First-principles data

We ran r2SCAN on monoclinic Ag₇V₈O₂₄ in Pm and found that its energy of formation is -1.9 eV/atom.
When RbZnGaSb2O8 in P42/m is calculated with r2SCAN, the computed band gap is 2.3 eV.
We ran r2SCAN+rVV10 on the (130) surface of KLu2CuSe4 in Cmcm and found that its ionization energy is 4.6 eV.
When Hf6MnRu5 in Immm is calculated with r2SCAN, the shear modulus is 105 GPa and the Young's modulus is 268 GPa.
We ran r2SCAN on tetragonal La₄ON in P4/nmm and found that its volume is 25 Å³/atom.
When the (111) surface of Pd3Bi2S2 in I213 is calculated with RPBE, the adsorption energy of CO by RPBE is -1.18 eV.
We ran r2SCAN+rVV10 on trigonal LiCaYMg₃N₄ in P3m1 and found that its shear modulus is 87 GPa and its Young's modulus is 211 GPa.
We ran r2SCAN on monoclinic Os₅As₄S₆ in P2₁/c and found that its volume is 16 Å³/atom.
We ran r2SCAN+rVV10 on tetragonal BaLa₄As₂Se₂S in I4/mmm and found that its net moment is 0.0 μB/atom.
We ran r2SCAN+rVV10 on triclinic In₇SnCAs₇S₃₂ in P1 and found that its bulk modulus is 24 GPa.
When tetragonal Ni₂Cu₄Ag₄Al₅ in I4/mmm is calculated with r2SCAN, the bulk modulus is 134 GPa.
We ran r2SCAN on Ba3Al4Sb2Si4O22 in P-3 and found that its energy of formation is -3.0 eV/atom.
When monoclinic InIrO₄ in P2₁/c is calculated with r2SCAN, the bulk modulus is 205 GPa.
When triclinic NaLa₇Ni₈O₁₆(O₂)₈ in P1̄ is calculated with r2SCAN+U, the computed band gap is 0.0 eV.
When rhombohedral ordered Sr₀.₅Ca₀.₅Sn₃ in R3̄m is calculated with r2SCAN, the net moment is 0.0 μB/atom.
We ran r2SCANh on monoclinic Si₉O₄N₆ in P2₁ and found that its volume is 13 Å³/atom.
We ran r2SCAN on orthorhombic bismuth indate in Pna2₁ and found that its hole mass in the heaviest direction is 4.06 mₑ, its holes' distance to the next band at their edge is 0.00 eV, its holes' least distance to the next band, among the states near their edge is 0.00 eV and its distance from the holes' edge to the other spin's is 0.00 eV.
We ran r2SCAN on tetragonal Sc₂Mg₇Sn in P4/mmm (remark: the magnetic order is undecided) and found that its largest atomic moment is 0.60 μB, its magnetisation is 0.00 T, its size of the spin polarisation at Fermi level is 0.00 % and its lead of parallel spins over the best other order is -1 meV per magnetic atom.
When NiAs-type magnesium telluride is calculated with r2SCAN+rVV10, the density is 4.85 g/cm³, the energy above competing phases is 23 meV/atom and the cohesive energy is 3.17 eV/atom. As measured, MgTe (phase not stated) has a cohesive energy of 2.86 eV per atom (heats of formation). As measured, MgTe (wurtzite, P63mc) has a density of 3.85 g/cm³.
When orthorhombic ScTi₅C₄N₂ in Pmmm is calculated with r2SCAN, the volume is 10 Å³/atom.
We ran r2SCAN+D4 on the rhombohedral Ra₂P (0001) surface in R3̄m and found that its work function is 2.7 eV.
We ran r2SCAN+U on triclinic SrMo₂(PO₄)₃ in P1̄ and found that its volume is 14 Å³/atom.
We ran r2SCAN on ZrNiSi in Pnma and found that its shear modulus is 108 GPa and its Young's modulus is 267 GPa.
When triclinic Ga₉As₈N in P1 is calculated with r2SCAN, the bulk modulus is 78 GPa.
We ran r2SCANh on triclinic GdAg₇NbV₇O₈F₃₂ in P1 and found that its volume is 13 Å³/atom.
We ran r2SCANh on HoGaO3 in P63cm and found that its energy of formation is -3.1 eV/atom.
When tetragonal silicon dioxide in I4/mmm is calculated with r2SCAN, the energy of formation is -3.0 eV/atom. In the lab, SiO2 (alpha quartz, P3121) shows a formation enthalpy of -910.94 kJ/mol.
When the trigonal Rh₇PdZn₆Te (0001) surface in P3m1 is calculated with r2SCAN (remark: on the second side of (0001), next to Rh), the barrier to splitting adsorbed H2 in r2SCAN is 0.14 eV, the energy of H2's fragments side by side in r2SCAN is -1.09 eV and the transition-state energy for splitting H2 in r2SCAN is -0.74 eV.
When tetragonal K₃TlSe₂ in I4̄2d is calculated with HSE06, the volume is 38 Å³/atom.
When the (110) surface of AgHgVO4 in Imma is calculated with r2SCAN, the surface energy is 0.2 J/m2.
We ran r2SCAN on orthorhombic LaPbGe in Cmcm and found that its bulk modulus is 58 GPa.
When tetragonal C3A in I4/mmm is calculated with r2SCAN, the computed band gap is 3.2 eV.